crystal & space group & system & functional & remark & result & measured \\
\hline
SnSi4C5 & P3m1 & P substituting for C (site 3 of 5), 1 in 15 & SCAN & doubtful & net spin moment of the cell 0.112 μB; largest spin moment on one atom 0.005 μB & - \\
Al12As9SbP2 & Pm & - & GGA-PBE & - & hole mass (harmonic mean over directions) 0.259 m_e; energy of mixing from Al4As3Sb and Al4As3P in the Pmm2 structure 4.046 meV/atom & - \\
Co1 Fe5 Ni4 & P2/m & - & GGA-PBEsol & - & formation energy -0.03 eV per atom & - \\
zincblende gallium arsenide & - & - & MACE-MPA-0 (machine-learned potential) & - & bulk modulus 65 GPa & bulk modulus = 75.3 GPa (293 K) \\
Hf1 Se4 Zr1 & R-3m & neutral selenium vacancy (next to 3 Hf, 3 Se and 1 Zr), 24-atom cell, μ_i = μ_i(pure element) & PET-OMat-S (machine-learned potential) & - & formation energy -0.04 eV & - \\
Ir1 Pt1 Si2(0 1 0) surface & P2_1/m & thickness t = 5.3 Å & r2SCAN meta-GGA & - & computed band gap 0.00 eV & - \\
Co1 Fe1 Ni1(11-20) surface & P3m1 & thickness t = 6.1 Å & GGA-PBEsol & - & density of states within about 0.2 eV of the Fermi level 1.207 states/eV per atom; spin polarisation near the Fermi level -72.60 %; largest spin moment on one atom 2.906 μB & - \\
O4 Pt4 S3 Se1 & P3m1 & - & rVV10 & - & volume 15.1 Å³ per atom & - \\
Ga1 In1 Se2 & P-3m1 & freestanding sheet, layer count 2 & r2SCAN+rVV10 & - & ionization potential 5.74 eV & - \\
Hf2CH(11-20) surface & R-3m & thickness t = 9.8 Å & GGA-PBE & doubtful: it includes the strain energy of another functional's geometry & surface energy 2.73 J/m² & - \\
Hf3Si3N8 & R3 & - & PBE0@PBE & - & computed widest gap near the Fermi level 4.784 eV; computed gap between filled and empty levels 4.784 eV & - \\
Al1 As5 Ga1 In3(0 1 0) surface & Cm & thickness t = 8.4 Å & PBE0@PBE & - & ionization potential 5.71 eV & - \\
C1 Ge1 Si1 Sn1(11-20) surface & R3m & thickness t = 7.4 Å & GGA-PBEsol & - & ionization potential 4.54 eV & - \\
magnesium boron nitride (Mg3BN3) & P6_3/mmc & silicon dopant on a boron site, 1 in every 8 substituted & DFT-LDA & doubtful: it includes the strain energy of another functional's geometry & substitution energy 2.53 eV & - \\
Cd4 O3 S1 & Pm-3m & - & r2SCAN meta-GGA & - & shear modulus (Hill average) 48.44 GPa; Young's modulus (Hill average) 128.3 GPa; Poisson's ratio (Hill average) 0.324; longitudinal speed of sound in a polycrystal 5.016 km/s; transverse speed of sound in a polycrystal 2.560 km/s; elastic Debye temperature 347.2 K & - \\
Pb1 Sn1 Te2 & R-3m & neutral tin-on-tellurium antisite, calculated in a cell of 28 atoms & HSE06 hybrid DFT & doubtful & net spin moment of the cell 0.000 μB & - \\
Ga5 P4 Sb1(1 0 0) surface & Imm2 & thickness t = 4.0 Å & GGA-PBE & - & electron affinity 3.70 eV & - \\
CdO & F-43m & (110) surface, 10.6 Å film & GGA-PBE & doubtful: it includes the strain energy of another functional's geometry & surface energy 0.75 J/m² & CdO (Fm-3m): mean surface energy = 0.5 J/m² (rough surface enthalpy from heat of dissolution of powder, heat of solution calorimetry) \\
Al1 As3 Ga2(0 1 0) surface & Imm2 & thickness t = 12.2 Å & DFT-LDA & doubtful: it includes the strain energy of another functional's geometry & surface energy 0.77 J/m² & - \\
HfZr2TiO8 & P-1 & - & AM05 & - & energy of mixing from HfTi3O8 and HfZr3O8 in the C2/m structure 12.68 meV/atom & - \\
tetragonal sodium thioantimonate & - & - & GGA-PBE & - & density 2.760 g/cm³; mean distance to the nearest neighbour 2.588 Å; lattice constant a 7.213 Å; lattice constant c 7.375 Å; mean distance from Sb to its 4 nearest neighbours 2.365 Å & a = 7.145, c = 7.277 Å (tetragonal) \\
Cl4 I2 Li3 Na3 & P2/m & - & GGA-PBEsol & - & computed smallest direct gap 2.963 eV & - \\
titanium dioxide-II(0 1 0) surface & - & thickness t = 5.5 Å & GGA-PBEsol & - & surface energy 0.97 J/m² & TiO2 (rutile, P42/mnm): mean surface energy = 2.2 J/m² (calorimetry) \\
Ta2AsPO10 & C2 & - & PBEsol0 & - & computed band gap 5.93 eV & - \\
Mg2 O6 Si1 Sn1 & R3 & germanium dopant on a silicon site, 1 in every 7 substituted & r2SCAN meta-GGA & - & computed widest gap near the Fermi level 4.350 eV; computed gap between filled and empty levels 4.350 eV & - \\
FePtNi2 & Pmmm & - & GGA-PBEsol & - & lattice constant a 2.605 Å; lattice constant b 3.519 Å; lattice constant c 5.235 Å; density 12.74 g/cm³; mean distance to the nearest neighbour 2.503 Å; shortest distance between two atoms 2.454 Å & - \\
Al2 P1 Sb1(11-20) surface & P3m1 & thickness t = 4.1 Å & WC & - & electron affinity 3.69 eV & - \\
Cs2 Na2 S1 Te1 & P4mm & arsenic dopant on a sulfur site, 1 in every 4 substituted & PBE+D3(BJ) & doubtful: it includes the strain energy of another functional's geometry & substitution energy 2.91 eV & - \\
HfTiN2 & P4/mmm & (110) surface, 4.4 Å film & GGA-PBEsol & - & work function 2.08 eV & - \\
Al1 O6 Sc1 Y2(11-20) surface & P-6m2 & thickness t = 7.0 Å & LAK & - & electron affinity 1.74 eV & - \\
Mo1 W1(1 0 0) surface & Cmmm & thickness t = 4.8 Å & rev-vdW-DF2 & - & computed band gap 0.00 eV & - \\
Au1 Cu3 Sn4 & P2/m & indium dopant on a tin site (next to 2 Au and 4 Cu), 1 in every 16 substituted & PET-MAD-S 1.6 (machine-learned potential) & - & substitution energy -0.13 eV & - \\